Calculated properties

Task: estimate the r2SCAN+D3(BJ) result for ZnHfN₂ (I4̄2d).
Answer: CBM effective mass 0.61 m_0

Task: estimate the r2SCAN+SOC result for Ta₂P₃ (P6̄m2).
Answer: formation enthalpy -0.72 eV atom⁻¹

Q: What does PBEsol give for Al₂CO (R3̄m)?
A: The directional harmonic mean hole mass ⟨1/m_h*⟩⁻¹ is 0.618 m_0, the Hill shear modulus is 127.9 GPa, the Young's modulus E in the Hill approximation is 314.7 GPa, the C11 is 385.9 GPa and the C12 is 115.9 GPa.

Task: estimate the HISS result for LiIrS₂ (P3̄m1).
Answer: calculated minimum direct band gap 3.079 eV, directional harmonic mean hole mass ⟨1/m_h*⟩⁻¹ 0.848 m_0, Hill shear modulus 48.21 GPa, Young's modulus E in the Hill approximation 122.0 GPa, C11 229.7 GPa and C12 70.25 GPa

Task: estimate the r2SCAN result for NaZrO₃ (C2/m).
Answer: density 4.050 g/cm^3, mean nearest-neighbor separation 2.021 Å, lattice parameter a 11.06 Å, b lattice parameter 4.039 Å, unit cell dimension c 7.063 Å and β (conventional cell) 122.5 degrees

Task: estimate the PBEsol result for Gd₂ScInO (P4/mmm) (remark: not the ground state).
Answer: θ_D^el 304.9 K

Task: estimate the r2SCAN result for LiCaAs (P6₃/mmc).
Answer: mean atomic volume 20.7 Å³ per atom

Q: What does r2SCANh give for rhombohedral KNbO₃ (R3m) (+2% (0001) biaxial strain)?
A: The calculated band gap is 3.67 eV.